[one-shot HSE06 on r2SCAN+rVV10 orbitals and geometries] freestanding (111)-oriented monoclinic ZrO2 (P21/c) thin film with a thickness of 5 cation layers, O → NH substitution, 4 per 49 Å² on each side (remark: not checked against measurements; sensitive to the arrangement of H): ionisation potential shift relative to the clean slab (measured from the bulk valence band maximum, averaged over the two faces) = -1.60 eV